Computed values

An O atom (bonded to 2 Ga and 1 Zn; 3.47 Å from the defect) at interstitial H (charge -1; as a hydroxyl; nearest metals Ga at 2.4 Å, In at 2.5 Å, Zn at 2.5 Å, In at 2.8 Å and In at 2.8 Å) in a-InGaZnO₄ (cooling rate 270 K/ps) was studied in LAK on r2SCAN geometries (remark: such values missed their lab check; a learned potential made the glass; metals trap two of the electrons, and in HSE06 such forms are almost never as stable as charge +1; includes a lasting rearrangement of the glass), where its oxygen-17 quadrupolar coupling C_Q equals 4.54 MHz.
a Ge dangling-bond site (backing atoms Ge, Ge, O) with incorporated fluorine in the vicinity of the interface of SiO₂ with (001)-oriented Ge (depth in Ge = 0.6 Å, relative to interface 1) was studied in HSE06 (remark: one site in one model; the site was built around H, so may be tight; a lower structure may be missing; not checked against measurements), where its binding energy E_b (> 0 if bound) with respect to the F interstitial 7.1 Å deep in Ge, for E_F at the Ge VBM equals 2.18 eV, its binding energy relative to interstitial F at a depth of 7.1 Å in the Ge (positive if bound) with the Fermi level at Ge midgap equals 2.01 eV and its F binding energy referenced to an interstitial site 7.1 Å inside the Ge (Fermi energy at the CBM of Ge, positive if favorable) equals 1.35 eV.
B on Si's site next to O on C's site in 4H-SiC (P63mc) (4H polytype, charge +1, on the Si site with 4 C at 1.88 to 1.89 Å and the C site with 4 Si at 1.88 to 1.90 Å, atom: B with 3 C at 1.63 Å, part of the defect) was studied in HSE06 ΔSCF on r2SCAN geometries (remark: such values missed their lab check, which had only other elements), where its B 1s XPS chemical shift vs. B on the Si site (q = -1) equals 1.39 eV.
Within DD-PBE0, O interstitial in amorphous In-Ga-Zn-O (In:Ga:Zn = 1:4:1) (site whose q = 0 optimized structure is a peroxide, cation distances 1.90 Å (Ga) and 2.00 Å (Zn) for one O, 2.00 and 2.18 Å (both Ga) for the other) (remark: a learned potential made the glass; not checked against measurements, and a related check on crystals missed; a single hole may be bound too weakly; one site in one model) is found to have a (0/-) defect level below the bottom of the conduction band of 2.37 eV, a (-/2-) defect level below the bottom of the conduction band of 2.16 eV, a (0/-) defect level above the top of the valence band of 1.78 eV and a (-/2-) defect level above the top of the valence band of 1.98 eV.
Within ωB97M-V/SMD//B3LYP-D4 with no outer waters, aqueous [VO(C6H5O2)(OH)2] (tetrahedral, singlet, ligand bound by 1 phenolic O, protonated at phenolic O; ligand, in any protonation state: catecholate) is found to have an IAO-derived charge on the vanadium atom of 1.50 e, an intrinsic atomic orbital charge on the catecholate ligand of -0.35 e, an IAO partial charge on the oxo oxygen of -0.50 e, an average intrinsic atomic orbital (IAO) charge per OH ligand of -0.33 e and a net atomic charge of the most positive H from IAO population analysis of 0.429 e.
Within r2SCAN+rVV10, tetragonal P42/nmc HfO₂ with Ce substituting 6.25% of the cations (-2% biaxial strain relative to the polar phase's (001) plane, lowest-energy orientation for this phase, one Hf₃₀Ce₂O₆₄ SQS cell) is found to have an average Z*_Born(Ce) of 5.36 e, an average Z*_Born(Hf) of 5.31 e and an average Z*_Born(O) of -2.65 e.
The recoil ejection of SiF from the surface of initially clean asymmetric-dimer Si(100)-p(2×2) with F added to a coverage of 6.8 × 10¹⁴ atoms/cm² (T = 0 K, supercell area 1.18 nm², one trajectory following a 8.498 eV outward normal recoil of the whole SiF species, with its Si atom 1.51 Å deeper than the topmost atom and 3 Si–Si bonds to the surface) was studied in r2SCAN molecular dynamics, where its kinetic energy of the SiF centre-of-mass motion normal to the surface after 9 fs equals 7.50 eV, its kinetic energy of the SiF centre-of-mass motion normal to the surface after 18.84 fs equals 5.35 eV, its kinetic energy of the SiF centre-of-mass motion normal to the surface after 30.67 fs equals 3.41 eV, its kinetic energy of the SiF centre-of-mass motion normal to the surface after 45.37 fs equals 2.57 eV, its kinetic energy of the SiF centre-of-mass motion normal to the surface after 61.06 fs equals 2.07 eV and its kinetic energy of the SiF centre-of-mass motion normal to the surface after 80.8 fs equals 1.52 eV.
La occupying one Ru lattice site in an a-SiO₂ stack with Ru(0001) top and bottom electrodes and excess O at an areal density of 1.1 nm⁻² (1.2 angstrom from the electrode's outer atomic plane at interface no. 1, bonding partners 1 O and 9 Ru, 10.5×10¹³ per square centimetre) was studied in HSE06 (remark: one site in one model; the defect moves or rebonds away from this site; run without spin), where its Bader charge of the La atom equals 1.67 e.
Within rev-vdW-DF2, the reaction MoO2(acac)2* + O* → MoO2(CH3C(O)CHC(CH2)O)(acac)* + OH* on Mo(111) (acac: acetylacetonate) (remark: this method missed its lab check) is found to have an activation energy relative to the separately adsorbed reactants of 0.72 eV.
O vacancy in the vicinity of the a-InGaZnO₄/a-SiO₂ interface (z = 4.1 Å into a-SiO₂ (z = 0 at interface 1), bonding neighbors: 2 Si, E_F = 0 at the a-InGaZnO₄ VBM, O₂ molecules as chemical potential reference) was studied in HISS (remark: one site in one model; not converged with the cell's size; not checked against measurements), where its formation energy, charge state +2 equals -1.17 eV and its formation energy, charge state +1 equals 2.63 eV.
The reaction Al-O + CH3OH → Al-OCH3 + H-O of one molecule with one Al-O bond in Al₂O₃ with an amorphous structure (one representative bond of length 1.81 Å between the attacked Al (bound to 4 O) and the departing O (bound to 4 Al, at 105°, 106° and 109° to the bond)) was studied in r2SCAN+rVV10 (remark: barely checked against measurements; a learned potential made the glass; other bonds change too; probably about 0.2 eV too low, to judge by coupled cluster on molecules; the search is unsure in glasses with a metal; includes the molecule's move from another atom, where it may react more easily; a higher saddle may lie on the way), where its reaction barrier measured from the molecule's most stable state beside the bond equals 1.46 eV.
The removal of one surface atom as AlCl(g) on initially bare Al(111), after adsorbing 4.8 Cl per nm² (0.83 nm² cell) was studied in RPBE//r2SCAN+rVV10 (remark: not checked against measurements; a rebuilt layer, which a real surface needn't reach; an upper bound), where its minimum removal energy over the sites sampled, any ligands coming from the surface equals 1.99 eV.